DFT results

When the gas-phase DEA pathway of Sn(NH$_{2}$)$_{2}$ with Sn(NH$_{2}$)⁻ as the ionic fragment and NH$_{2}$ as the neutral fragment is calculated with PBE0-D3(BJ)//ωB97X-D3(BJ) (remark: not checked against measurements), the thermochemical threshold energy at 0 K is 2.50 eV. When gaseous Nb(vinyl)F4 (name: tetrafluoro(vinyl)niobium) is calculated with binary-encounter-Bethe (BEB) theory on Hartree-Fock orbitals with an ωB97M-V threshold (remark: not checked against measurements; Hartree-Fock's electronic state may differ from DFT's), the total electron-impact ionization cross section at 12 eV is 0.110 Å², the total electron-impact ionization cross section at 15 eV is 0.604 Å², the total electron-impact ionization cross section at 20 eV is 1.89 Å², the total electron-impact ionization cross section at 30 eV is 5.41 Å², the total electron-impact ionization cross section at 50 eV is 9.06 Å² and the total electron-impact ionization cross section at 70 eV is 10.5 Å². We ran DFT (r2SCAN) on the junction of (110)-oriented bcc tungsten with (0001)-oriented C40-phase NbSi$_{2}$ (listed from the bottom up, matched at 11:4 surface cells, strained by up to 2.1%, each crystal's close-packed rows turned from the last one's by 11°) (remark: an idealized interface) and found that its net Bader charge per area of the lower W is 0.4 e/nm² and its net Bader charge per area of the upper NbSi2 is -0.4 e/nm². When an O atom (neighbours Zn at 1.83 Å (which has 3 O), Ga at 1.85 Å (4 O), Zn at 1.95 Å (5 O); 3.45 Å from the defect) at an O vacancy holding one H (charge -1; as H on metal; the missing O was bonded to 1 Ga and 2 Zn; nearest metals Ga at 1.8 Å, Zn at 2.0 Å, Zn at 2.6 Å, Zn at 3.2 Å and Zn at 3.7 Å) in amorphous In-Ga-Zn oxide (In:Ga:Zn = 1:1:2) is calculated with DFT (r2SCAN) (remark: such values missed their lab check; a learned potential made the glass; it may ionize in a larger cell; metals trap two of the electrons, and in HSE06 such forms are almost never as stable as charge +1; includes a lasting rearrangement of the glass), the quadrupole coupling C_Q of ¹⁷O is 4.58 MHz and the field-gradient asymmetry η is 0.49. We ran optB88-vdW//rev-vdW-DF2 on the dissociation of adsorbed CHCCCH into adsorbed CHCCC and H on Mo(321) (remark: the same calculation in rev-vdW-DF2 missed its lab check) and found that its activation barrier from the adsorbed reactant is 0.77 eV and its energy of the transition state relative to the gas-phase reactant is -4.61 eV. We ran DFT (r2SCAN) on an O atom (bonded to 2 Ga and 1 Zn; 3.66 Å from the defect) at interstitial H (charge -1; as a hydroxyl; nearest metals Zn at 2.3 Å, In at 2.4 Å, Zn at 2.4 Å, Zn at 2.5 Å and Zn at 2.8 Å) in amorphous-phase InGaZnO$_{4}$ (remark: such values missed their lab check; a learned potential made the glass; it may ionize in a larger cell; metals trap two of the electrons, and in HSE06 such forms are almost never as stable as charge +1; includes a lasting rearrangement of the glass) and found that its quadrupole coupling C_Q of ¹⁷O is 4.73 MHz and its field-gradient asymmetry η is 0.12. We ran hybrid DFT (HSE06) on the Cu$_\text{Si}$ defect in alpha-quartz silica (in its lowest form at each charge) (remark: not checked against measurements) and found that its transition level above valence band (0/-1) is 1.90 eV, its pressure coefficient of the transition level's height above the valence band (0/-1) is 47 meV/GPa and its pressure coefficient of the transition level's depth below the conduction band (0/-1) is 58 meV/GPa. We ran DFT (PBEsol) on Ga-substituted perovskite CaTiO$_{3}$ (1 Ga_Ti + 1 H_i per 8 f.u.) (lowest arrangement found, stress-free, space group P1, pseudocubic axes a ≤ b ≤ c, single domain at 0 K and fixed strain) (remark: the same calculation in r2SCAN+rVV10 missed its lab check; the cell is polar, so this may be a frozen ferroelectric's response; r2SCAN+rVV10 overestimates undoped CaTiO3's permittivity) and found that its mean static permittivity is 179, its static permittivity along a is 99.0, its static permittivity along b is 167 and its static permittivity along c is 272. When Na adatom on free-standing O-doped 1H-MoTe$_{2}$ monolayer (one upper-face Te replaced by O) (where it lands from above) is calculated with r²SCAN+rVV10, the Bader charge of Na is 0.91 e, the Hirshfeld moment of Na is 0.00 μB, the net spin moment is 1 μB, the shortest Na-O distance is 2.18 Å and the shortest Na-Mo distance is 3.38 Å. When an O atom (bonded to 1 In and 3 Zn; 3.79 Å from the defect) at interstitial H (charge -1; as a hydroxyl; nearest metals Zn at 2.4 Å, Zn at 2.5 Å, In at 2.6 Å, In at 2.6 Å and In at 3.1 Å) in a-InGaZnO (In:Ga:Zn = 5:1:6) is calculated with HSE06 on r²SCAN geometries (remark: such values missed their lab check; a learned potential made the glass; it may ionize in a larger cell; metals trap two of the electrons, and in HSE06 such forms are almost never as stable as charge +1; includes a lasting rearrangement of the glass), the quadrupole coupling C_Q of ¹⁷O is -1.86 MHz. We ran r²SCAN+rVV10 on the reaction Si-Si + HF → Si-F + H-Si of one molecule with one Si-Si bond in amorphous Si$_{52}$N$_{56}$H$_{16}$ (a model of Si-rich SiN:H at 13 at.% H concentration) (at one 2.56 Å bond picked for a low transition state, with the attacked Si bonded to 1 H, 2 N and 1 Si, and the leaving Si to 1 N and 3 Si at angles of 89°, 118° and 126° to the bond) (remark: the glass is a bond-switching model; the highest of 4 saddles; a higher saddle may lie on the way) and found that its calculated gap of the cell at Γ (at the transition state) is 2.58 eV. We ran transition-state theory on r²SCAN+rVV10 on the reaction Ru(EtCp)2 → C14H17Ru* + H* (by C-H scission; Ru(EtCp)2 = bis(ethylcyclopentadienyl)ruthenium) at a full inhibitor layer of diethyl disulfide (bound by Et2S2 → 2 C2H5S*; 2.5 per nm²), less one molecule per cell, on Ru(0001) (clean surface) (1.57 nm² cell, gas at 10 Pa) (remark: not checked against measurements; with estimated vibrations) and found that its Arrhenius activation energy of the reaction from the adsorbed state (250 °C) is 0.21 eV, its log10 of the prefactor of the reaction from the adsorbed state in s⁻¹ (250 °C) is 12.8, its log10 of the rate constant of the reaction from the adsorbed state in s⁻¹ (250 °C) is 10.8, its log10 of the reverse rate constant in s⁻¹ (250 °C) is 4.7 and its log10 of the reaction probability per collision (250 °C) is 0.0. When an O atom (bonded to 1 In, 1 Ga and 1 Zn; 2.76 Å from the defect) at interstitial H (charge -1; as a hydroxyl; nearest metals In at 2.4 Å, Zn at 2.5 Å, In at 2.6 Å, Zn at 2.6 Å and Ga at 3.5 Å) in a-InGaZnO (In:Ga:Zn = 1:1:4) is calculated with LAK on r²SCAN geometries (remark: such values missed their lab check; a learned potential made the glass; it may ionize in a larger cell; metals trap two of the electrons, and in HSE06 such forms are almost never as stable as charge +1), the quadrupole coupling C_Q of ¹⁷O is 5.23 MHz. We ran CCSD(T)//ωB97X-D3(BJ) on the gas-phase ion-pair dissociation e⁻ + SO$_{2}$Br$_{2}$ → SO$_{2}$Br⁺ (rearranged) + Br⁻ + e⁻ (remark: not checked against measurements) and found that its thermochemical threshold energy at 0 K is 8.21 eV. When Ti$_\text{Si}$–C$_\text{N}$ in beta-silicon nitride (P6$_{3}$/m) (charge -1, on the N site with 3 Si at 1.73 to 1.74 Å, atom: N with 2 Si at 1.68 to 1.69 Å and 1 Ti at 1.91 Å, 1.9 Å from the defect) is calculated with r²SCAN ΔSCF (remark: such values missed their lab check), the core-level N 1s binding-energy shift (relative to the same site in the perfect crystal) is -1.42 eV, the core-level N 1s binding-energy shift (relative to the mean over N's sites in the perfect crystal) is -1.72 eV, the initial-state part of the N 1s shift (relative to the same site in the perfect crystal) is -1.11 eV and the final-state (screening) part of the N 1s shift (relative to the same site in the perfect crystal) is -0.31 eV. We ran DFT (r2SCAN) on an O atom (bonded to 3 Zn; 3.32 Å from the defect) at interstitial H (charge -1; as H on metal; nearest metals Zn at 1.7 Å, Zn at 1.7 Å, Zn at 2.6 Å, Zn at 2.6 Å and Zn at 2.7 Å) in amorphous indium-zinc oxide (1:3 In:Zn) (remark: not checked against measurements; a learned potential made the glass; usually not the lowest form at this charge; without the cell's charged background, about 0.2 eV higher per unit of positive charge; with the core hole its sign may differ) and found that its initial-state O 1s binding-energy shift (relative to its element's mean in the defect-free film) is -0.68 eV and its initial-state O 1s binding-energy shift (relative to the same atom without the defect) is -0.05 eV. We ran ωB97M-V/SMD//B3LYP-D4 on the aqueous-phase oxidation of GeF$_{3}$-SnH$_{3}$ (a model cluster for GeSn) with H$_{2}$O$_{2}$ at the Ge-Sn bond (3 further explicit waters, etchant at 1 mol/L, multistep oxidation) (remark: this method missed its lab check) and found that its Gibbs energy of the fourth transition state relative to the separated reactants (Sn-O forms and Sn-O breaks, 25 °C) is 54.0 kJ/mol, its Gibbs energy of the fourth intermediate relative to the separated reactants (with the bond broken and nothing in its place, 25 °C) is 33.5 kJ/mol, its Gibbs energy of the fifth transition state relative to the separated reactants (Ge-O forms and O-O breaks, 25 °C) is 95.6 kJ/mol and its Gibbs energy of the product complex relative to the separated reactants (25 °C) is -360.2 kJ/mol. We ran CCSD(T)//ωB97X-D3(BJ) on the gas-phase ion-pair formation e⁻ + GaMeF → GaMe⁺ + F⁻ + e⁻ (remark: not checked against measurements) and found that its thermochemical threshold energy at 0 K is 8.55 eV. When Ni_6/θ-TaN(0001):NH (1 ML, on the next N sites) is calculated with DFT (PBEsol) (remark: an idealized termination; the same calculation in r2SCAN+rVV10 missed its lab check; reactions weren't searched for, so a lower one may exist), the energy of a form that breaks surface bonds, relative to the lowest intact form is -1.81 eV. We ran ωB97M-V/C-PCM//B3LYP-D4 with no outer waters and a literature proton hydration energy on the aqueous half-reaction [Ru(OH)4(H2O)2] + e⁻ ⇌ [Ru(OH)4(H2O)2]⁻ (remark: the same calculation in ωB97M-V/SMD missed its lab check) and found that its standard reduction potential vs SHE is -0.07 V. When the N$_\text{O}$ defect in zircon-type ZrSiO$_{4}$ (in its lowest form at each charge) is calculated with DFT (r2SCAN) (remark: not checked against measurements), the relaxation volume (charge 0) is 2.6 Å³. When V$_\text{Si}$–Ge$_\text{Si}$ in silicon (charge -1, spin 3/2, about C3v symmetry) is calculated with r²SCAN on HSE06 geometries (remark: the ground state is unsure), the net spin on all the Ge atoms is 0.28 electrons and the net spin on all the Si atoms is 2.72 electrons. We ran r²SCAN+rVV10 on a slab model of the tetragonal Hf$_{0.5}$Zr$_{0.5}$O$_{2}$ (001) surface (P42/nmc, free-standing, 6 cation layers) (indexed on a 3.6 × 3.6 × 5.2 Å cell, Hf and Zr in alternate planes, with 1 H2O taken up on each face per 26 Å² cell) (remark: not checked against measurements; the film left that phase as it relaxed, and what it became depends on the search; sensitive to the arrangement of H) and found that its magnitude of the difference between its faces' vacuum levels is 0.20 eV. We ran rev-vdW-DF2//r²SCAN+rVV10 on the reaction Ga* + 3 F* + 3 Si(CH3)3(OCH3)(g) → Ga vacancy + Ga(OCH3)3(g) + 3 SiF(CH3)3(g) at a top Ga atom (originally bonded to 5 F) on fivefold site of GaF$_{3}$(01$\bar{1}$2) (2.01 nm² cell) (remark: r2SCAN+rVV10 missed its lab check on which materials etch) and found that its overall reaction energy per atom removed is 2.96 eV.